{"compound": "amorphous SiO2 with 4.1 OH per 100 Å² of surface", "system": "reaction O-H* + HfCp(NMe2)3 → O-Hf(C5H5)(NMe2)2* + HNMe2 (HfCp(NMe2)3 = (cyclopentadienyl)tris(dimethylamido)hafnium) at a full inhibitor layer of 1,2,4-triazole (bound by triazole + OH* → C2H2N3* + H2O; 3.4 per nm²), less one molecule per cell,, supercell area 1.45 nm², p_gas = 10 Pa", "method": "transition-state theory on rev-vdW-DF2//r²SCAN+rVV10", "remark": "not checked against measurements; from a constrained structure, not a true saddle; one patch of a glass that a learned potential made; the slab has a lower form; with estimated vibrations", "log10 of net reaction events per site per second at 150 °C, disregarding competing reactions": -3.4, "log10 of net reaction events per site per second at 250 °C, disregarding competing reactions": -3.7, "log10 of net reaction events per site per second at 350 °C, disregarding competing reactions": -3.9}